Computed values

formula, symmetry, case, functional, remark, average DOS within approximately ±0.2 eV of the Fermi level [states/eV per atom]
CuO(101), P42/mmc, t_film = 10.3 Å, DFT (PBEsol), -, 0.599
PtTe, R-3m, "atomically thin sheet, 1-layer slab", r²SCAN+D3(BJ), -, 0.512
TaNbC2(110), P4/mmm, t_film = 4.4 Å, DFT (LDA), -, 0.365
hcp Fe, P63/mmc, "(0001) surface, 15.4 Å film", DFT (PBE), doubtful, 1.415
La2CCl(11-20), R-3m, t_film = 7.6 Å, DFT (PBEsol), -, 0.729
TiNiSi2, Pmn21, "(100) surface, 5.7 Å film", DFT (LDA), -, 0.707
NbS2, P-3m1, "sheet, 2 layers", vdW-DF, -, 0.689
WMo(010), Cmme, t_film = 8.9 Å, DFT (PBEsol), -, 0.808